* wurtzite Al0.83Sc0.17N with Lu on 12.5% of the cation sites, stress-free, one quasi-random Al34Sc8Lu6N48 cell: r²SCAN+rVV10 (remark: this method missed its lab check) ε∞,⊥ 4.89, ε∞ parallel to c 5.13
* wurtzite Zn0.67Mg0.33O with Hf on 4.17% of the cation sites and compensating vacancies on 4.17% of the cation sites, stress-free, one quasi-random Zn28Mg16Hf2O48 cell: PBEsol (remark: the same calculation in r2SCAN+rVV10 missed its lab check) ε∞,⊥ 3.96, ε∞ parallel to c 4.10
* scandium-doped wurtzite GaN (16.7% of cation sites), (0001) thin film under -3% biaxial strain, one quasirandom Ga40Sc8N48 supercell: r2SCAN (remark: the same calculation in r2SCAN+rVV10 missed its lab check) ε∞,⊥ 5.44, ε∞ parallel to c 5.76
* wurtzite GaN with Be on 2.08% of the cation sites and O on 2.08% of the anion sites, stress-free, one quasi-random Ga47BeN47O cell: HSE06 (remark: the same calculation in r2SCAN+rVV10 missed its lab check) ε∞,⊥ 5.03, ε∞ parallel to c 5.16
* lanthanum-doped wurtzite Al0.67Sc0.33N (8.33% of cation sites), (0001) thin film under -2% biaxial strain, one quasirandom Al28Sc16La4N48 supercell: r2SCAN (remark: the same calculation in r2SCAN+rVV10 missed its lab check) ε∞,⊥ 5.44, ε∞ parallel to c 5.54
* yttrium-doped wurtzite Al0.75Sc0.25N (16.7% of cation sites), (0001) thin film under -1% biaxial strain, one quasirandom Al28Sc12Y8N48 supercell: PBEsol (remark: the same calculation in r2SCAN+rVV10 missed its lab check) ε∞,⊥ 5.71, ε∞ parallel to c 5.94
* lithium- and zirconium-codoped wurtzite GaN, with 4.17% and 8.33% of cation sites occupied, respectively, 0 GPa, Ga42Zr4Li2N48 quasirandom supercell, single configuration: r2SCAN (remark: the same calculation in r2SCAN+rVV10 missed its lab check) ε∞,⊥ 5.61, ε∞ parallel to c 5.79
* indium-doped wurtzite Al0.75Sc0.25N (2.08% of cation sites), 0 GPa, Al35Sc12InN48 quasirandom supercell, single configuration: r²SCAN+rVV10 (remark: this method missed its lab check) ε∞,⊥ 4.84, ε∞ parallel to c 5.05
* magnesium- and titanium-codoped wurtzite GaN, with 8.33% and 8.33% of cation sites occupied, respectively, (0001) thin film under 0% biaxial strain, one quasirandom Ga40Mg4Ti4N48 supercell: r²SCAN+rVV10 (remark: this method missed its lab check) ε∞,⊥ 5.61, ε∞ parallel to c 5.85
* wurtzite Al0.75Sc0.25N with Mg on 2.08% of the cation sites and O on 2.08% of the anion sites, stress-free, one quasi-random Al35Sc12MgN47O cell: HSE06 (remark: the same calculation in r2SCAN+rVV10 missed its lab check) ε∞,⊥ 4.58, ε∞ parallel to c 4.75
* strontium- and zirconium-codoped wurtzite GaN, with 4.17% and 4.17% of cation sites occupied, respectively, 0 GPa, Ga44Sr2Zr2N48 quasirandom supercell, single configuration: r2SCAN (remark: the same calculation in r2SCAN+rVV10 missed its lab check) ε∞,⊥ 5.61, ε∞ parallel to c 5.79
* w-AlN with mutually compensating cation and nitrogen vacancies (4.17% and 4.17% of the respective sublattices), no applied stress or strain, modeled with an Al46N46 cell: r2SCAN (remark: the same calculation in r2SCAN+rVV10 missed its lab check) ε∞,⊥ 4.16, ε∞ parallel to c 4.30
* lithium- and silicon-codoped wurtzite GaN, with 4.17% and 8.33% of cation sites occupied, respectively, 0 GPa, Ga42Si4Li2N48 quasirandom supercell, single configuration: LDA (remark: the same calculation in r2SCAN+rVV10 missed its lab check) ε∞,⊥ 5.53, ε∞ parallel to c 5.69
* boron-doped wurtzite GaN (16.7% of cation sites), (0001) thin film under +1% biaxial strain, one quasirandom Ga40B8N48 supercell: LDA (remark: the same calculation in r2SCAN+rVV10 missed its lab check) ε∞,⊥ 5.68, ε∞ parallel to c 5.79
* wurtzite-structure Zn0.67Mg0.33O with 2.08% cation-site occupancy by germanium and 2.08% charge-compensating metal-site vacancies, 0 GPa, Zn30Mg16GeO48 quasirandom supercell, single configuration: r²SCAN+rVV10 (remark: this method missed its lab check) ε∞,⊥ 3.63, ε∞ parallel to c 3.69
* calcium- and zirconium-codoped wurtzite Al0.75Sc0.25N, with 2.08% and 2.08% of cation sites occupied, respectively, 0 GPa, Al34Sc12ZrCaN48 quasirandom supercell, single configuration: r²SCAN+rVV10 (remark: this method missed its lab check) ε∞,⊥ 4.90, ε∞ parallel to c 5.11